Simulation summary

At the r2SCAN and r2SCAN+rVV10 level, C6H6AgClO4 (space group Cmcm) shows an electronic permittivity of 3.10, an ionic permittivity of 2.29, a refractive index of 1.76, a birefringence of 0.195, a reflectance below the gap of 0.076 and an electronic polarisability of 17.4 Å³ per formula unit.

According to r2SCAN and r2SCAN+rVV10, KSb (space group P21/c, monoclinic) has an electronic permittivity of 7.24, an ionic permittivity of 2.90, a refractive index of 2.69, a birefringence of 0.692, a reflectance below the gap of 0.210 and an electronic polarisability of 12.1 Å³ per formula unit.